DFT results

Within DFT-PBEsol, D022 Ga3Nb ((001) in-plane biaxial strain of +1.5%, no out-of-plane cell relaxation) is found to have a density of states within about 0.2 eV of the Fermi level of 0.164 states/eV per atom, a mean Fermi velocity of 3.348 10⁵ m/s, a Drude plasma energy (mean over directions) of 2.222 eV, a Drude plasma energy (along c) of 2.315 eV, a resistivity times mean free path, ρλ (mean over directions) of 46.39 10⁻¹⁶ Ω m² and a resistivity times mean free path, ρλ (in the basal plane) of 53.59 10⁻¹⁶ Ω m².
Within MS2, antifluorite Rb2S (No. 225) (+0.8% isotropic strain within the (001) plane) is found to have a mean electron effective mass of 0.37 m_e.